crystal	system	theory	remark	result
4H-CSi	C vacancy, on the quasi-cubic site of C, net spin 0 μB at charge +2 and 1 μB at charge +1	HISS	such values missed their lab check	0 K emission peak width (FWHM) for capture of a VBM hole by the +1 charge state 0.46 eV
diamond-cubic Ge	monovacancy neighboring H at an interstitial site, net spin 1 μB at charge -2 and 0 μB at charge -3	HSE06	less sure for a partly filled level; such values missed their lab check	0 K emission peak width (FWHM) for capture of a CBM electron by the -2 charge state 0.07 eV; 0 K emission peak width (FWHM) for capture of a VBM hole by the -3 charge state 0.06 eV